First-principles data

PBEsol gives Ar-doped Σ9 (114)[1-10] symmetric tilt grain boundary in bcc Mo (one solute atom per 0.84 nm²) (remark: the same calculation in r2SCAN missed its lab check) a ΔE_seg for the most stable segregation site, bulk Mo substitutional reference (negative = attractive) of -2.23 eV.
r2SCAN predicts that germanium at the coincidence-lattice interface of molybdenum (110) with the nitrogen-terminated (111) face of TiN (substituting on the most open Mo site, one solute atom per 0.98 nm², matched at 14:13 surface cells, rotated by 0.8°, TiN strained by 0.2% and -2.7%) (remark: not checked against measurements; an idealized interface, with no sites tried inside the TiN) has an energy change on moving the solute from a substitutional site in bulk Mo to the segregation site of -0.25 eV.
r2SCAN gives Ru at the coincidence interface of Mo(110) with Ru(0001) (one solute atom per 1.05 nm², matched at 15:16 surface cells, rotated by 24.7°, Ru strained by 3% and 0.9%) (remark: not checked against measurements; an idealized interface, with no sites tried inside the Ru) a ΔE_seg for the most stable segregation site, bulk Mo substitutional reference (negative = attractive) of -0.40 eV.